compound & case & functional & remark & result \\
\hline
initially clean Al(111) surface with H at a coverage of 29.0 × 10¹⁴ cm⁻² & recoil ejection of Al from the surface, kick along the outward normal to the Al atom, which has 6 Al-H and 1 Al-Al bonds to the surface and lies 1.93 Å below the highest atom, 0.83 nm² cell at 0 K, one trajectory after a recoil of 6.317 eV & r²SCAN molecular dynamics & - & increase in potential energy at t = 87.12 fs 3.95 eV; increase in potential energy at t = 118.08 fs 4.50 eV; increase in potential energy at t = 161.26 fs 4.60 eV \\
hydrogen-terminated silicon (110) surface (one H per topmost atom) after uptake of 3.2 HCl per square nanometer & recoil ejection of Cl from the surface, T = 0 K, cell area A = 1.25 nm², E$_{recoil}$ = 5.304 eV, outward and ⊥ surface, outermost Cl bound to 1 surface Si, single trajectory & r²SCAN molecular dynamics & - & increase in potential energy at t = 9.88 fs 0.70 eV; increase in potential energy at t = 21.43 fs 1.73 eV; increase in potential energy at t = 34.54 fs 2.55 eV; increase in potential energy at t = 52.14 fs 3.34 eV; increase in potential energy at t = 159.94 fs 4.80 eV; increase in potential energy at t = 222.37 fs 3.99 eV \\
bare Ge(100), with buckled dimers (p(2×2)) & one impact of a neutral 25 eV Ar atom, incident along the normal, on a line that passes 1.00 Å from Ge 1.6 Å below the top and 1.57 Å from Ge 3.0 Å below the top, slab at 0 K, depths below the host's highest atom, negative above it & r²SCAN molecular dynamics & one trajectory, not a mean & increase in potential energy at t = 41.8 fs 6.56 eV; increase in potential energy at t = 82.2 fs 15.41 eV; increase in potential energy at t = 165.6 fs 16.10 eV; increase in potential energy at t = 228.6 fs 15.93 eV; increase in potential energy at t = 300.6 fs 13.51 eV; increase in potential energy at t = 342.6 fs 12.17 eV \\
initially clean Mo(110) surface with Br at a coverage of 4.8 × 10¹⁴ cm⁻² & recoil ejection of MoBr from the surface, MoBr kicked as a unit along the outward surface normal, shared ligands included, bound by 10 Mo-Mo and 2 Br-Mo bonds, Mo 2.13 Å below the topmost atom, 0.84 nm² supercell, T = 0 K, one 9.63 eV recoil trajectory & r²SCAN molecular dynamics & - & increase in potential energy at t = 16.52 fs 1.17 eV; increase in potential energy at t = 34.82 fs 2.73 eV; increase in potential energy at t = 55.21 fs 4.02 eV; increase in potential energy at t = 74.14 fs 4.90 eV; increase in potential energy at t = 103.08 fs 6.04 eV; increase in potential energy at t = 132.84 fs 6.79 eV \\
bare MgO(100) & one impact of a neutral 25 eV Ar atom, incident along the normal, on a line that passes 0.62 Å from O at the top and 1.48 Å from Mg at the top, slab at 0 K, depths below the host's highest atom, negative above it & r²SCAN molecular dynamics & the total energy wasn't well conserved; one trajectory, not a mean & increase in potential energy at t = 1.2 fs -0.03 eV; increase in potential energy at t = 7.1 fs -0.01 eV; increase in potential energy at t = 13 fs 0.40 eV; increase in potential energy at t = 19.1 fs 3.14 eV; increase in potential energy at t = 26.1 fs 9.47 eV; increase in potential energy at t = 42.1 fs 14.80 eV \\
reorganized amorphous Si$_3$N$_4$ network with fluorine and NH present & one impact of a neutral 25 eV H atom, incident along the surface normal, aim point 0.1 Å from the topmost Si, trajectory 0.69 Å from F (0.6 Å above the top) and 0.10 Å from Si (0.8 Å below the top), T = 0 K, depth measured down from the topmost host atom (negative above) & r²SCAN molecular dynamics & one trajectory, not a mean; a learned potential made the glass & increase in potential energy at t = 57 fs 1.98 eV \\